DFT results

Compound & Symmetry & System & Functional & Remark & K0 [GPa] \\
\hline
LaPt4Zn & P-6m2, #187 & - & PBEsol & - & 179 \\
ScAgSi & P-6m2, #187 & - & MACE-MPA-0 (machine-learned potential) & - & 89 \\
TiSnPt2S7Te & Cm, #8 & - & PBEsol & - & 49 \\
Ca2MgNAs & P4/mmm & - & PBEsol & - & 72 \\
Cd2HgZn3S6 & P3m1, #156 & - & PET-OMat-S (machine-learned potential) & - & 58 \\
Cs2PdH3Cl & Amm2, #38 & - & PBEsol & - & 9 \\
TiAuIn & F-43m & - & PBEsol & - & 119 \\
HfAg2 & P6/mmm, #191 & - & PET-MAD-S 1.6 (machine-learned potential) & - & 124 \\
W3NbGeSi7 & P4mm, #99 & - & PBEsol & - & 215 \\
La2Sr2S3OCl2 & Pm, #6 & - & r2SCAN & - & 14 \\
Y4Sc & I4/m, #87 & - & PBEsol & - & 44 \\
SrPd2Al3 & P6/mmm, #191 & - & SevenNet-l3i5 (machine-learned potential) & - & 83 \\
RhZn2Al & I-4m2, #119 & - & PET-OMat-S (machine-learned potential) & - & 131 \\
Sc2CS & R3m, #160 & - & PBEsol & - & 132 \\
C54 RuAl2 & - & at 8 GPa & LDA & - & 223 \\
Ba2Ni2Pt & P-3m1, #164 & - & PBEsol & - & 34 \\
Ta4Pd3Pt3 & Cmmm & - & PBEsol & - & 238 \\
SrAu5 & F-43m, #216 & - & PBEsol & - & 115 \\
La2Zr3Zn2 & R3m & - & PBEsol & - & 66 \\
Sr2Mg2Pt2Si3Ge & C2 & - & HSE06 & - & 83 \\
CoNiHg2 & P4/mmm, #123 & - & PBEsol & not the ground state; doubtful: it relaxed to a cell whose proportions differ from the given one's by over 8% & 143 \\
Ba4H4At3I & I4mm, #107 & - & PBEsol & - & 27 \\
Sn2PbGe3Te6 & P1, #1 & - & r2SCAN & - & 29 \\
Y2ScInN4 & P4/mmm & - & MACE-MPA-0 (machine-learned potential) & - & 159 \\
CaYSn2 & Amm2, #38 & - & PET-OMAD-S (machine-learned potential) & - & 53 \\
Nb4Se3S5 & Cm & - & rVV10 & - & 44 \\
AgCd2GaTe4 & I-42m & - & PET-OMAD-S (machine-learned potential) & - & 44 \\
AuInSn2 & P4mm, #99 & - & PET-OMAD-S (machine-learned potential) & - & 61 \\
HfTa3Nb4 & P4/mmm, #123 & - & PET-OMat-S (machine-learned potential) & - & 158 \\
ordered Ge0.4Sn0.6 & Imma, #74 & - & r2SCAN & - & 51 \\
IrPtNi2Si2 & P4mm & - & HSE06 & - & 253 \\
BaTiAsPS8 & P3, #143 & - & PET-OMAD-S+D3(BJ) (machine-learned potential) & - & 41 \\